Calculated properties

Q: What does DD-r2SCANH with spin-orbit coupling give for TeBr2 (P1)?
A: The excess of the least direct gap over the band gap by DD-r2SCANH is 0.03 eV.

Q: What does DD-r2SCANH with spin-orbit coupling give for beta-ZnMoO₄?
A: The excess of the least direct gap over the band gap by DD-r2SCANH is 0.02 eV.

Q: What does DD-r2SCANH with spin-orbit coupling give for defect chalcopyrite CdIn2Te4 (I-4)?
A: The excess of the least direct gap over the band gap by DD-r2SCANH is 0.00 eV.

Task: estimate the DD-r2SCANH result for CaIrO3-type Al2O3 (Cmcm).
Answer: excess of the least direct gap over the band gap by DD-r2SCANH 0.00 eV